Simulation summary

PBEsol predicts that NbW2 (space group I4/mmm) (remark: without LO-TO splitting) has a highest zone-center phonon of 251 cm-1.